Relaxed structures from a DFT study of O on N's site next to a vacancy of B in BN (P63/mmc); at the measured lattice

They can include metastable forms, forms that only their symmetry keeps from distorting, and reference structures, such as a clean host or a free molecule. Many lattices were held, and may come from another functional. Learned potentials proposed many of the starting structures, and made any amorphous part.

A supercell with the defect (83 B, 83 N and 1 O atoms, net moment 2 μB), relaxed in HSE06:
167
Lattice="-8.764 6.5056 -6.661 -8.764 6.5056 6.661 8.764 6.5056 -6.661" pbc="T T T"
O 0.081 11.523 -11.657
N -1.275 13.93 -11.656
B -6.277 9.389 -8.324
B -3.773 9.389 -8.332
B -1.27 9.389 -8.339
B 1.235 9.389 -8.335
B 3.739 9.388 -8.326
N -5.025 10.111 -8.329
N -2.521 10.111 -8.337
N -0.017 10.111 -8.345
N 2.487 10.111 -8.333
B -5.024 11.557 -8.331
B -2.52 11.558 -8.344
B -0.019 11.558 -8.345
N -6.277 12.28 -8.328
N -3.773 12.28 -8.335
N -1.269 12.28 -8.34
B -6.277 13.726 -8.326
B -3.772 13.725 -8.334
B -1.269 13.724 -8.345
N -5.025 14.448 -8.328
N -2.521 14.448 -8.336
B -5.025 15.894 -8.326
N -6.277 16.617 -8.319
N 6.086 4.992 -4.997
N -6.254 5.056 -4.996
N -3.761 5.065 -4.996
N -1.266 5.069 -4.996
N 1.228 5.072 -4.996
N 3.715 5.073 -4.996
B -7.511 5.755 -4.996
B -5.008 5.787 -4.996
B -2.514 5.791 -4.996
B -0.019 5.796 -4.996
B 2.472 5.801 -4.996
B 4.957 5.824 -4.997
N -7.523 7.204 -4.996
N -5.018 7.231 -4.996
N -2.518 7.237 -4.996
N -0.019 7.241 -4.996
N 2.477 7.248 -4.996
N 4.969 7.259 -4.997
B -6.273 7.944 -4.996
B -8.749 7.962 -4.995
B -3.768 7.958 -4.996
B -1.269 7.963 -4.996
B 1.229 7.969 -4.996
B 3.722 7.979 -4.996
B 6.205 7.987 -4.996
N -8.768 9.421 -4.996
N -6.273 9.394 -4.996
N -3.769 9.402 -4.996
N -1.268 9.408 -4.996
N 1.232 9.414 -4.996
N 3.733 9.423 -4.996
B -10.027 10.141 -4.996
B -7.517 10.132 -4.996
B -5.021 10.12 -4.996
B -2.518 10.128 -4.996
B -0.018 10.134 -4.996
B 2.482 10.141 -4.996
N -10.025 11.586 -4.996
N -7.519 11.577 -4.996
N -5.018 11.567 -4.996
N -2.516 11.572 -4.996
N -0.015 11.578 -4.996
B -8.771 12.302 -4.996
B -6.265 12.293 -4.996
B -3.766 12.291 -4.996
B -1.266 12.298 -4.996
N -8.766 13.748 -4.996
N -6.262 13.738 -4.996
N -3.763 13.737 -4.996
N -1.263 13.742 -4.996
B -10.012 14.48 -4.996
B -7.511 14.459 -4.996
B -5.01 14.458 -4.996
B -2.513 14.463 -4.996
N -9.995 15.932 -4.997
N -7.501 15.904 -4.996
N -5.005 15.903 -4.996
B -8.734 16.645 -4.996
B -6.25 16.623 -4.996
B -2.521 2.882 -1.659
B -0.017 2.882 -1.658
N -3.773 3.605 -1.663
N -1.269 3.605 -1.66
N 1.235 3.605 -1.662
B -6.277 5.052 -1.674
B -3.773 5.051 -1.665
B -1.269 5.051 -1.662
B 1.235 5.051 -1.664
N -7.529 5.774 -1.684
N -5.025 5.774 -1.669
N -2.521 5.774 -1.663
N -0.017 5.774 -1.662
B -7.53 7.22 -1.677
B -5.025 7.22 -1.667
B -2.521 7.22 -1.661
B -0.017 7.22 -1.66
N -8.781 7.942 -1.677
N -6.277 7.943 -1.67
N -3.773 7.942 -1.663
N -1.269 7.942 -1.658
N 1.235 7.943 -1.66
B -11.285 9.387 -1.671
B -8.781 9.388 -1.672
B -6.277 9.389 -1.667
B -3.773 9.389 -1.659
B -1.27 9.389 -1.652
B 1.235 9.389 -1.656
N -12.537 10.111 -1.667
N -10.033 10.111 -1.67
N -7.529 10.111 -1.668
N -5.025 10.111 -1.662
N -2.521 10.111 -1.653
B -15.041 11.557 -1.656
B -12.537 11.556 -1.666
B -10.033 11.556 -1.668
B -7.529 11.557 -1.666
B -5.024 11.557 -1.66
N -13.789 12.28 -1.661
N -11.285 12.279 -1.667
N -8.781 12.279 -1.668
N -6.277 12.28 -1.663
N -3.773 12.28 -1.655
N -1.269 12.28 -1.65
B -13.789 13.726 -1.663
B -11.285 13.725 -1.669
B -8.781 13.725 -1.67
B -6.277 13.725 -1.665
B -3.772 13.725 -1.657
N -15.041 14.448 -1.659
N -12.537 14.448 -1.667
N -10.033 14.448 -1.672
N -7.529 14.448 -1.67
N -5.025 14.448 -1.663
N -2.521 14.448 -1.655
N -0.017 10.111 -1.646
B -2.52 11.558 -1.646
B -0.019 11.558 -1.646
B -1.269 13.724 -1.646
N -2.528 2.933 1.665
B -3.78 3.646 1.665
N -6.277 5.079 1.665
N -3.77 5.089 1.665
B -7.528 5.798 1.665
B -5.025 5.802 1.665
B -2.512 5.806 1.665
N -7.526 7.242 1.665
N -5.023 7.245 1.665
N -2.506 7.253 1.665
B -8.777 7.962 1.665
B -6.275 7.966 1.665
B -3.768 7.961 1.665
N -11.275 9.403 1.665
N -8.777 9.407 1.665
N -6.277 9.41 1.665
N -3.774 9.401 1.665
B -12.522 10.125 1.665
B -10.027 10.129 1.665
B -7.528 10.132 1.665
B -5.026 10.132 1.665
B -2.501 10.111 1.664
N -7.529 5.774 5.015
B -7.53 7.22 5.008
N -8.781 7.942 5.008
